{"formula": "Cu1 Ge1 P1 Se1", "sg": "R3m", "xc": "DFT-r2SCAN", "hyperbolic bandwidth [eV]": 0.00, "metric chroma (C*)": 5, "perceptual lightness L*": 64, "a* (redness/greenness)": -3, "b* (yellowness/blueness)": -4, "minimum plasma energy over polarizations [eV]": 1.13}
{"formula": "hexagonal yttrium disilicide", "xc": "DFT-r2SCAN", "hyperbolic bandwidth [eV]": 0.00, "metric chroma (C*)": 4, "perceptual lightness L*": 87, "a* (redness/greenness)": 0.00, "b* (yellowness/blueness)": 4, "minimum plasma energy over polarizations [eV]": 5.28}
{"formula": "Rh5 Sc1", "sg": "Cmmm", "xc": "r²SCAN+rVV10", "hyperbolic bandwidth [eV]": 0.00, "metric chroma (C*)": 2, "perceptual lightness L*": 87, "a* (redness/greenness)": 0.00, "b* (yellowness/blueness)": 2, "minimum plasma energy over polarizations [eV]": 3.78}
{"formula": "Nb4W5", "sg": "I4/mmm", "xc": "DFT-r2SCAN", "hyperbolic bandwidth [eV]": 0.00, "metric chroma (C*)": 3, "perceptual lightness L*": 79.9, "a* (redness/greenness)": 2, "b* (yellowness/blueness)": 2, "minimum plasma energy over polarizations [eV]": 6.45}